Computed values

We ran transition-state theory on RPBE//r²SCAN+rVV10 on the etch step (*Ge)2(*GeH)Ge(SH) + HF(g) + HF(g) → (*Ge)2(*GeH)GeF + HF(g) + H2S(g) (HF replacing SH, with a second HF as the proton's relay) on Ge(100)-(2×1) with one SH and one H on each dimer, all SH on the same side of the dimer row (at a site where one Ge atom starts bonded to S at 2.26, Ge at 2.45, Ge at 2.46, Ge at 2.50 Å, 1.28 nm² cell) (remark: r2SCAN+rVV10 missed its lab check on barriers; the products lie above the transition state) and found that its common logarithm of the elementary-step rate constant in s⁻¹ at 25 °C, referenced to the adsorbed state is -2.4, its common logarithm of the elementary-step rate constant in s⁻¹ at 250 °C, referenced to the adsorbed state is 3.7 and its common logarithm of the elementary-step rate constant in s⁻¹ at 600 °C, referenced to the adsorbed state is 7.0.

We ran r2SCAN on Cu interstitial in amorphous SiBCN with an H content of 8% (q = +1 e, averaged over the simulation cells) (remark: not checked against measurements; the glass is a bond-switching model; the guest binds to a flaw of the glass in some cells; may be too low, as a lower state was found) and found that its migration barrier over 10 Å from the lowest-energy site is 1.91 eV.

We ran HSE06 on Mg5Ga2 (No. 72) (geometry optimized at the r²SCAN level, axis convention c < a < b) and found that its a-axis ρ₀λ figure of merit in the constant-mean-free-path approximation is 16.6 ×10⁻¹⁶ Ω m², its ρλ along the b axis at constant λ is 14.7 ×10⁻¹⁶ Ω m², its product of bulk resistivity and electron mean free path for current along c, with constant mean free path is 16.9 ×10⁻¹⁶ Ω m² and its resistivity × mean free path (constant MFP, based on direction-averaged conductivity) is 16.0 ×10⁻¹⁶ Ω m².

We ran PBE0-D3(BJ)//ωB97X-D3(BJ) on the gas-phase dissociative electron attachment e⁻ + V(OMe)2 → V(OMe)⁻ + OCH3 (remark: not checked against measurements) and found that its thermochemical onset at 0 K is 4.07 eV.

When Al(Me-amd)Cl adsorbed on Al/Sc-terminated Al3Sc(111) (Me-amd: N,N'-dimethylacetamidinate) is calculated with rev-vdW-DF2, the C–C bond length in the adsorbate is 1.49 Å and the d(Al–Cl) in the adsorbate is 2.24 Å.

When an O atom (bonded to 2 In and 2 Zn at 1.98 to 2.16 Å) in amorphous In-Ga-Zn oxide (In:Ga:Zn = 3:1:2) (defect-free, quenched sample 4) is calculated with LAK on r²SCAN geometries (remark: such values missed their lab check; a learned potential made the glass), the C_Q(¹⁷O) is -2.59 MHz.

We ran rev-vdW-DF2//r²SCAN+rVV10 on the reaction Zr* + 4 F* + 2 HI(g) → Zr vacancy + ZrF2I2(g) + 2 HF(g) at a top Zr atom (originally bonded to 6 F) on β-ZrF4(100) slab (surface area of 1.54 nm² per cell) (remark: r2SCAN+rVV10 missed its lab check on which materials etch) and found that its total reaction energy per atom removed is 3.28 eV.

We ran detailed balance with unit sticking on r²SCAN+rVV10//rev-vdW-DF2 on CH3CHCH2_ads on tungsten (110) (remark: the same calculation in rev-vdW-DF2 missed its lab check on binding energies) and found that its log10(k_des/s⁻¹) at 200 °C is -5.6, its log10(k_des/s⁻¹) at 300 °C is -1.6 and its log10(k_des/s⁻¹) at 400 °C is 1.3.

We ran HSE06 on the nitrogen dangling bond (two silicon neighbors) with added hydrogen close to the interface between Si3N4 and (001) silicon (0.6 angstroms inside the Si3N4 (amorphous) from interface 2) (remark: one site in one model; a lower structure may be missing; not checked against measurements) and found that its binding energy Eb with respect to a free H atom (EF at the Si VBM, Eb > 0 if bound) is 3.90 eV, its dissociation energy to release a free H atom with the Fermi level at midgap of Si (positive if bound) is 3.34 eV and its binding energy relative to an isolated H atom with the Fermi level at the Si conduction band minimum (positive = bound) is 2.77 eV.

We ran PBEsol on Pd on Ta's site in Ta (Im-3m) (remark: this method missed its lab check) and found that its Ω_rel is -3.7 Å³, its formation energy sensitivity to equibiaxial tensile strain in the (110) plane, ∂E_form/∂ε is 45 meV/% and its dE_f/dε (uniaxial stress ∥ [100], tensile ε > 0) is 12 meV/%.

We ran rev-vdW-DF2 on a vacancy of Se beside a vacancy of Se across the layer in free-standing monolayer 1T-ZrSe2 (remark: depends on the cell's size; the same atoms are lower as another defect; its spin or shape changed in this method; not checked against measurements) and found that its binding energy of the complex (energy cost of separating the pair) for neutral defects is -0.71 eV.

We ran ωB97M-V//r²SCAN+rVV10 on the reaction N-H* + GeCl4 → N-GeCl3* + HCl on amorphous Si3N4 with surface densities of 4.3 NH2 and 4.3 NH per nm² (A = 1.16 nm² per cell) (remark: not checked against measurements; its edge-sharing tetrahedra may be unusually reactive; one patch of a glass that a learned potential made; the slab has a lower form) and found that its reaction energy to the fully separated products, referenced to the separated reactants is -0.18 eV.

We ran r2SCAN on an O atom (bonded to 2 In and 1 Ga; 2.97 Å from the defect) at interstitial H (charge -1; as a hydroxyl; nearest metals In at 2.3 Å, Ga at 2.5 Å, In at 2.5 Å, Ga at 2.8 Å and Zn at 3.0 Å) in InGaZnO4 (amorphous, quench rate = 3 K/ps) (remark: such values missed their lab check; a learned potential made the glass; metals trap two of the electrons, and in HSE06 such forms are almost never as stable as charge +1) and found that its C_Q(¹⁷O) is 4.86 MHz and its EFG asymmetry parameter η is 0.69.

We ran CCSD(T)//ωB97X-D3(BJ) on the gas-phase dissociative ionization e⁻ + EtC≡CEt → CH3CH2CCCH2CH2 + H⁺ + 2 e⁻ (parent molecule: 3-hexyne) and found that its thermochemical onset at 0 K is 17.93 eV.

We ran ωB97M-V/SMD//B3LYP-D4 on the cleavage of the Y–O bond by HF in water for the Y(OH)2(H2O)-OY(OH)2(H2O) cluster model of Y2O3 (3 additional explicit water molecules, 1 M etchant, pathway in which the metal first binds the incoming group) (remark: this method missed its lab check; the metal has fewer neighbors than in many solids, so may react far more easily than its film; the metal may hold too few waters; ωB97M-V's barriers on metals are below measured ones; forms with a further bridge, which can be much lower, were left out) and found that its ΔG‡ component at 25 °C from the electronic energy in vacuum is 43.7 kJ mol⁻¹, its solvation contribution to the Gibbs free energy of activation (implicit solvent, 25 °C) is -0.8 kJ mol⁻¹, its ZPE contribution to ΔG‡ at 25 °C is -5.1 kJ mol⁻¹, its thermal enthalpy contribution to the Gibbs free energy of activation at 25 °C is -3.3 kJ mol⁻¹ and its contribution of the entropy of activation to ΔG‡ at 25 °C (−TΔS‡) is 5.7 kJ mol⁻¹.

When loss of one H atom from adsorbed C2H6 to the surface, forming C2H5* and H*, on Si-terminated WSi2(112) in the tetragonal phase is calculated with r²SCAN+rVV10//rev-vdW-DF2 (remark: not checked against measurements), the surface reaction energy ΔE, each adsorbate in its own cell is -1.07 eV.